According to HSE06+MBD-FI (on r2SCAN+D4's structures, with its gain from restacking), hexagonal GaAlTeSe (space group #186) (scheme: MBD-FI, parts: layers) has an interlayer binding energy (HSE06+MBD-FI) of 12.0 meV/Å^2.